DFT results

Calculations on brown phase BaCuNd2O5 with r2SCAN yield a bulk modulus of 134 GPa.

With r²SCAN+U+rVV10, we obtain for Fe3O6V [Pna2_1, orthorhombic] a density of 4.93 g/cm³ and an energy above competing phases of 36 meV/atom.

Calculations on KMnBO3 [P213] with r²SCAN+U yield a gain of a spin spiral over the lowest collinear order of 4.3 meV per magnetic atom, a twist of the spin spiral of 169 ° per nm, a period of the spin spiral of 21 Å and an angle from collinear of the spiral's nearest spins that turn of 60 °.

Calculations on LiBe2H5 [P2] with PBE yield a density of 0.69 g/cm³, an energy above competing phases of 27 meV/atom and a cohesive energy of 2.69 eV/atom.